Computed values

Q: What does transition-state theory on rev-vdW-DF2//r²SCAN+rVV10 give for the reaction GaCl3 → GaCl2* + Cl* at a full inhibitor layer of butanethiol (bound by BuSH → C4H9S* + ½ H2; 5.6 per nm²), less one molecule per cell, on bare TiN(100) (1.78 nm² cell, gas at 10 Pa) (remark: not checked against measurements; from a constrained structure, not a true saddle; other bonds change too; the reference layer relaxed to a lower form; the top may be a constrained point on the way into the layer; with estimated vibrations)?
A: The log10 of the net rate per site in s⁻¹, ignoring competing reactions (150 °C) is -3.6, the log10 of the net rate per site in s⁻¹, ignoring competing reactions (250 °C) is -3.0 and the log10 of the net rate per site in s⁻¹, ignoring competing reactions (350 °C) is -2.6.

Q: What does r²SCAN+rVV10 give for the reaction Ru(tmm)(CO)3 → C7H5O3Ru* + H* (by C-H scission; Ru(tmm)(CO)3 = tricarbonyl(trimethylenemethane)ruthenium) at a full inhibitor layer of phenol (bound by phenol → C6H5O* + ½ H2; 2.5 per nm²) on clean Ru(0001) (1.57 nm² cell) (remark: not checked against measurements)?
A: The transition-state energy (relative to the separated reactants) is 1.52 eV, the activation barrier (from the adsorbed state) is 2.15 eV, the shift of the transition-state energy by the inhibitor (inhibited less uninhibited surface, each at its best site) is 5.15 eV and the reaction energy (from the separated reactants to the adsorbed products) is 0.90 eV.

Task: estimate the transition-state theory on optB88-vdW//r²SCAN+rVV10 result for MoO2Cl2 adsorbed on a full inhibitor layer of butanethiol (bound by BuSH → C4H9S* + ½ H2; 6.1 per nm²), less one molecule per cell, on clean W(110) (1.48 nm² cell) (remark: not checked against measurements; it binds more strongly between the inhibitors; the adsorbed precursor is ionized, so this holds only at about one per cell; the reference layer relaxed to a lower form; with estimated vibrations).
Answer: Arrhenius activation energy of molecular desorption (400 °C) 0.93 eV, log10 of the rate constant of molecular desorption in s⁻¹ (250 °C) 7.5, log10 of the rate constant of molecular desorption in s⁻¹ (400 °C) 9.5 and log10 of the rate constant of molecular desorption in s⁻¹ (550 °C) 10.7

Task: estimate the transition-state theory on ωB97M-V//r²SCAN+rVV10 result for the reaction Ru(C6H6)* + H2 → RuH(C6H6·H)* on hydroxylated monoclinic ZrO2(-111), with 4.5 bridging OH per nm², carrying the product of Ru(C6H6)(chd) → Ru(C6H6)* + chd (1.33 nm² cell, gas at 10 Pa) (remark: not checked against measurements; a lower path may exist; with estimated vibrations).
Answer: Arrhenius activation energy of the reaction from the adsorbed state (250 °C) 0.50 eV, log10 of the rate constant of the reaction from the adsorbed state in s⁻¹ (250 °C) 7.1 and log10 of the forward rate per site in s⁻¹, ignoring the reverse reaction (250 °C) -0.8

Q: What does ωB97M-V//r²SCAN+rVV10 give for the reaction Ru(PhEt)* + H2 → Ru(PhEt)(H2) (which leaves the surface, with the co-reactant's H-H bond parted) on amorphous Si3N4 with 4.3 NH2 and 4.3 NH per nm², carrying the product of Ru(PhEt)(Et-chd) → Ru(PhEt)* + Et-chd (1.16 nm² cell) (remark: not checked against measurements; its edge-sharing tetrahedra may be unusually reactive; one patch of a glass that a learned potential made; the precursor's own reaction is doubtful; the reference surface relaxed to a lower form; the slab has a lower form; the surface rearranged as it relaxed)?
A: The reaction energy (from the separated reactants to the adsorbed products) is -0.23 eV.

Q: What does rev-vdW-DF2//r²SCAN+rVV10 give for MoO2Cl2 adsorbed on a full inhibitor layer of butylsilane (bound by SiH3(nBu) + H* → SiC4H11* + H2; 2.7 per nm²) on amorphous Al2O3 with 7.2 OH per nm² (1.11 nm² cell) (remark: not checked against measurements; one patch of a glass that a learned potential made; the slab has a lower form)?
A: The molecular adsorption energy (negative if bound) is -0.62 eV.

Q: What does transition-state theory on HSE06-D3(BJ)//r²SCAN+rVV10 give for (cyclopentadienyl)tris(dimethylamido)hafnium adsorbed on amorphous HfO2 with 6.7 F per nm² (1.19 nm² cell, gas at 10 Pa) (remark: not checked against measurements; one patch of a glass that a learned potential made; the slab has a lower form)?
A: The log10 of the equilibrium fractional coverage by the intact molecule, ignoring reactions (250 °C) is 0.0.

Q: What does rev-vdW-DF2//r²SCAN+rVV10 give for tetrakis(dimethylamido)hafnium adsorbed on a full inhibitor layer of (dimethylamino)trimethylsilane (bound by SiMe3(NMe2) + H* → SiC3H9* + C2H7N; 2.3 per nm²) on rutile SnO₂(110) with 4.7 nm⁻² terminal OH and 4.7 nm⁻² bridging OH (1.29 nm² cell) (remark: not checked against measurements; sensitive to the slab's thickness)?
A: The molecular adsorption energy (negative if bound) is -0.56 eV.